DFT results

r²SCAN gives Cu on Ti's site in rutile TiO2 (space group P42/mnm) (charge -3) (remark: such values missed their lab check, which had only other elements) an initial-state Ti 2p binding-energy shift from the perfect crystal (mean over 2 atoms 2.9 Å from the defect's centre) of -0.33 eV and an initial-state Ti 2p binding-energy shift from the perfect crystal (mean over 6 atoms 3.5 Å from the defect's centre) of -0.33 eV.